Calculated properties

1. saddle point for cleavage of the Hf-O bond of the Hf(OH)3-OHf(OH)3 model cluster of HfO2 by H2O, in aqueous solution, 6 further explicit waters, in pure water, hydrolysis; at this point: Hf-O breaks: ωB97M-V/SMD//B3LYP-D4 Hf-O Wiberg bond order (bond to the leaving group) 0.09, intrinsic atomic orbital charge on the central Hf 1.72 e, intrinsic atomic orbital charge on the leaving O -0.85 e